Simulation summary

orthorhombic intermetallic Mg2Pt3Cu2 (Cmmm, orthorhombic) by DFT-r2SCAN -> Mg-site V_zz -0.90 ×10²¹ V/m², η_Q(Mg) 0.93, magnitude of the Mg quadrupole coupling constant 4.33 MHz, max. NQR freq. (Mg) 1.16 MHz, Cu-site V_zz -1.84 ×10²¹ V/m², η_Q(Cu) 0.01
hexagonal nickel hafnium silicide (Ni2HfSi) (P63/mmc, hexagonal) by DFT-r2SCAN -> Ni-site V_zz -0.69 ×10²¹ V/m², η_Q(Ni) 0.00, magnitude of the Ni quadrupole coupling constant 2.69 MHz, max. NQR freq. (Ni) 1.34 MHz, Hf-site V_zz -12.6 ×10²¹ V/m², η_Q(Hf) 0.00
monoclinic C12H7LaN2O7 (Cc, monoclinic) by r²SCAN+rVV10 -> La-site V_zz -11.2 ×10²¹ V/m², η_Q(La) 0.24, magnitude of the La quadrupole coupling constant 55.5 MHz, max. NQR freq. (La) 11.8 MHz
monoclinic Ba2GeHLi (P21/m, monoclinic) by r²SCAN+rVV10 -> Li-site V_zz 0.098 ×10²¹ V/m², η_Q(Li) 0.70, magnitude of the Li quadrupole coupling constant 0.095 MHz, max. NQR freq. (Li) 0.051 MHz, Ge-site V_zz 1.36 ×10²¹ V/m², η_Q(Ge) 0.19
L12 Fe3Ga by DFT-r2SCAN -> Fe-site V_zz -5.89 ×10²¹ V/m², η_Q(Fe) 0.00, Ga-site V_zz 0.00 ×10²¹ V/m²
monoclinic intermetallic CrPd8Au2 (C2/m, monoclinic) by DFT-r2SCAN -> Cr-site V_zz 1.51 ×10²¹ V/m², η_Q(Cr) 0.28, magnitude of the Cr quadrupole coupling constant 5.49 MHz, max. NQR freq. (Cr) 2.78 MHz
La2Ru (P42/mnm) by DFT-r2SCAN -> La-site V_zz -2.09 ×10²¹ V/m², η_Q(La) 0.35, magnitude of the La quadrupole coupling constant 10.4 MHz, max. NQR freq. (La) 2.20 MHz, Ru-site V_zz -2.16 ×10²¹ V/m², η_Q(Ru) 0.51
hexagonal sodium sulfide (Na2S) (P63/mmc, hexagonal) by DFT-r2SCAN -> S-site V_zz -1.34 ×10²¹ V/m², η_Q(S) 0.00, magnitude of the S quadrupole coupling constant 2.24 MHz, max. NQR freq. (S) 1.12 MHz
Mg2AgIn8 (P4/mmm) by DFT-r2SCAN -> Mg-site V_zz 0.27 ×10²¹ V/m², η_Q(Mg) 0.00, magnitude of the Mg quadrupole coupling constant 1.29 MHz, max. NQR freq. (Mg) 0.388 MHz
monoclinic CsHO4S (P21/m, monoclinic) by DFT-r2SCAN -> Cs-site V_zz 2.58 ×10²¹ V/m², η_Q(Cs) 0.78, magnitude of the Cs quadrupole coupling constant 0.214 MHz, max. NQR freq. (Cs) 0.043 MHz, H-site V_zz 0.44 ×10²¹ V/m², η_Q(H) 0.75
NaRaIrH6 (F-43m) by DFT-r2SCAN -> Na-site V_zz 0.00 ×10²¹ V/m², Ra-site V_zz 0.00 ×10²¹ V/m², Ir-site V_zz 0.00 ×10²¹ V/m², H-site V_zz 1.17 ×10²¹ V/m², η_Q(H) 0.18, magnitude of the H quadrupole coupling constant 0.081 MHz
KNa2TlCl4 (P2/m) by r²SCAN+rVV10 -> K-site V_zz -1.44 ×10²¹ V/m², η_Q(K) 0.10, magnitude of the K quadrupole coupling constant 2.09 MHz, max. NQR freq. (K) 1.05 MHz, Tl-site V_zz -4.91 ×10²¹ V/m², η_Q(Tl) 0.30
monoclinic Ag2GeS3 (P21/c, monoclinic) by DFT-r2SCAN -> Ge-site V_zz -7.01 ×10²¹ V/m², η_Q(Ge) 0.89, magnitude of the Ge quadrupole coupling constant 33.2 MHz, max. NQR freq. (Ge) 5.16 MHz
rhombohedral lithium lutetium selenide (LiLuSe2) (R-3m, rhombohedral) by DFT-r2SCAN -> Li-site V_zz 0.014 ×10²¹ V/m², η_Q(Li) 0.00, magnitude of the Li quadrupole coupling constant 0.013 MHz, max. NQR freq. (Li) 0.007 MHz, Lu-site V_zz 0.31 ×10²¹ V/m², η_Q(Lu) 0.00
hexagonal intermetallic HfZrPd4In2 (P-6m2, hexagonal) by DFT-r2SCAN -> Hf-site V_zz -17.6 ×10²¹ V/m², η_Q(Hf) 0.00, magnitude of the Hf quadrupole coupling constant 1433 MHz, max. NQR freq. (Hf) 307 MHz, Zr-site V_zz -7.03 ×10²¹ V/m², η_Q(Zr) 0.00
tetragonal intermetallic Sc5Ru4Sn (P4/mmm, tetragonal) by DFT-r2SCAN -> Sn-site V_zz -10.3 ×10²¹ V/m², η_Q(Sn) 0.00